DFT results

According to MACE-MPA-0 (machine-learned potential), monoclinic Hf2Zr2CN in C2 has an enthalpy of mixing ΔH_mix from the I-4m2 end members Zr4CN and Hf4CN of 2.756 meV atom⁻¹.